Computed values

crystal; symmetry; functional; result; lab value
LiH2AsO4; P1; r²SCAN+rVV10; "calculated density 2.98 g/cm3; cohesive energy (E_coh) 4.05 eV per atom"; -
USbSe; P4/nmm; r2SCAN; "calculated density 9.22 g/cm3; energy above the lowest-energy combination of other phases -99 meV per atom; cohesive energy (E_coh) 4.73 eV per atom; DOS at E_F 0.60 per eV per atom"; -
Cs2PtBi2; Cmcm; r²SCAN+rVV10; "calculated density 6.63 g/cm3; energy above the lowest-energy combination of other phases 138 meV per atom; cohesive energy (E_coh) 2.90 eV per atom; DOS at E_F 0.79 per eV per atom"; -
HfSr2GeO6; C2/m; r²SCAN+rVV10; "calculated density 7.11 g/cm3; energy above the lowest-energy combination of other phases -14 meV per atom; cohesive energy (E_coh) 6.33 eV per atom"; -
LiEuTe; Pnma; PBE; "calculated density 6.00 g/cm3; energy above the lowest-energy combination of other phases 95 meV per atom; cohesive energy (E_coh) 3.02 eV per atom; DOS at E_F 0.31 per eV per atom"; -
HfNiZn; P-62m; PBE; "calculated density 10.85 g/cm3; energy above the lowest-energy combination of other phases -52 meV per atom; cohesive energy (E_coh) 4.52 eV per atom; DOS at E_F 0.68 per eV per atom"; -
strontium cadmium germanide SrCdGe; Pnma; r2SCAN; "calculated density 5.89 g/cm3; energy above the lowest-energy combination of other phases -57 meV per atom; cohesive energy (E_coh) 2.81 eV per atom; DOS at E_F 0.09 per eV per atom"; -
InLiSi2Se6; Fdd2; r²SCAN+rVV10; "calculated density 4.09 g/cm3; energy above the lowest-energy combination of other phases 61 meV per atom; cohesive energy (E_coh) 3.67 eV per atom"; -
cesium manganese gallium hydride Cs2MnGaH6; P-3m1; r2SCAN; "calculated density 4.19 g/cm3; energy above the lowest-energy combination of other phases 63 meV per atom; cohesive energy (E_coh) 2.33 eV per atom"; -
Ba3BS4Cl; I4/mcm; PBE; "calculated density 4.28 g/cm3; energy above the lowest-energy combination of other phases 72 meV per atom; cohesive energy (E_coh) 4.58 eV per atom"; -
rubidium manganese chromium oxide RbMn3CrO8; R-3m; r²SCAN+rVV10; "calculated density 3.73 g/cm3; energy above the lowest-energy combination of other phases 15 meV per atom; cohesive energy (E_coh) 5.08 eV per atom"; -
lithium lanthanum tin phosphide LiLaSnP2; I-4m2; r2SCAN; "calculated density 5.02 g/cm3; energy above the lowest-energy combination of other phases 212 meV per atom; cohesive energy (E_coh) 3.87 eV per atom; DOS at E_F 0.43 per eV per atom"; -
magnesium boride MgB7; Imma; r²SCAN+rVV10; "calculated density 2.64 g/cm3; energy above the lowest-energy combination of other phases -32 meV per atom; cohesive energy (E_coh) 5.90 eV per atom"; density = 2.59 g/cm³ (MgAlB14 type, powder)
potassium vanadium oxide KV3O5; P1; r²SCAN+U; calculated density 4.19 g/cm3; -
MoP; P-6m2; r2SCAN; "calculated density 7.31 g/cm3; cohesive energy (E_coh) 5.22 eV per atom; DOS at E_F 0.37 per eV per atom"; density = 7.34 g/cm³ (hexagonal, 298 K)
Gd3Sn; Pm-3m; r2SCAN; "calculated density 8.43 g/cm3; cohesive energy (E_coh) 4.37 eV per atom; DOS at E_F 0.48 per eV per atom"; -
W-Mo-Ni compound WMoNi6; P4/mmm; r2SCAN; "calculated density 11.33 g/cm3; energy above the lowest-energy combination of other phases 28 meV per atom; cohesive energy (E_coh) 5.22 eV per atom; DOS at E_F 0.72 per eV per atom"; -
Na4Ti11O24; Amm2; r²SCAN+rVV10; "calculated density 3.38 g/cm3; energy above the lowest-energy combination of other phases 57 meV per atom; cohesive energy (E_coh) 6.39 eV per atom"; -
Sr3BrCl2F3; C2/m; PBE; "calculated density 4.10 g/cm3; energy above the lowest-energy combination of other phases 5 meV per atom; cohesive energy (E_coh) 4.59 eV per atom"; -
beta-UNiO4; -; r²SCAN+U; "calculated density 8.24 g/cm3; energy above the lowest-energy combination of other phases 10 meV per atom"; -
zinc beryllium nitride ZnBe2N2; P42/nmc; r2SCAN; "calculated density 4.41 g/cm3; energy above the lowest-energy combination of other phases 4 meV per atom; cohesive energy (E_coh) 4.55 eV per atom"; -
CuNa2Cl2F2; I4/mmm; r²SCAN+rVV10; "calculated density 3.22 g/cm3; energy above the lowest-energy combination of other phases 42 meV per atom; cohesive energy (E_coh) 3.55 eV per atom; DOS at E_F 0.15 per eV per atom"; -
strontium samarium oxide Sr3Sm4O9; C2/m; r2SCAN; calculated density 6.06 g/cm3; -
cubic double perovskite OsBa2NaO6; -; r2SCAN; "calculated density 6.84 g/cm3; energy above the lowest-energy combination of other phases -81 meV per atom; cohesive energy (E_coh) 5.24 eV per atom; DOS at E_F 0.38 per eV per atom"; -